Co4PdNi3 in C2/m, (010) surface, 3.8 Å film
functional: GGA-PBEsol
net moment: 1.3 μB/atom

LiTl2TiCl6, (10-10) film, about 12 Å thick (on the ordered crystal's own axes)
functional: HSE
net moment: 0.1 μB/atom

Fe3SnGe in R-3m
functional: GGA-PBEsol
net moment: 1.1 μB/atom

CoCuAl in P21/m, (100) surface, 15.4 Å film
functional: DFT-LDA
net moment: 0.4 μB/atom

(10-10) PdNi2 surface in P-3m1, 9.0 Å thick film
functional: HSE
net moment: 0.8 μB/atom

MnSbTe in P3m1, sheet, 2 layers
functional: rev-vdW-DF2+SOC
net moment: 0.9 μB/atom

(1 0 1) RbCo2Se2 surface in I4/mmm, 3.7 Å thick film
functional: HSE
net moment: 0.9 μB/atom

(0 0 1) CrAsSe surface in P2_13, 12.1 Å thick film
functional: GGA-PBEsol
net moment: 1.0 μB/atom

Fe5As in Cmmm
functional: GGA-PBEsol
net moment: 1.6 μB/atom

MnCr2WO8 in Cmmm, (100) surface, 9.5 Å film
functional: r²SCAN
remark: not the ground state
net moment: 0.8 μB/atom

(0 0 1) MnAlSi surface in P4/nmm, 11.4 Å thick film
functional: r²SCAN
net moment: 0.8 μB/atom

ScTi2Co3 in P4/mmm, (101) surface, 11.3 Å film
functional: r2SCAN+rVV10
remark: doubtful
net moment: 0.4 μB/atom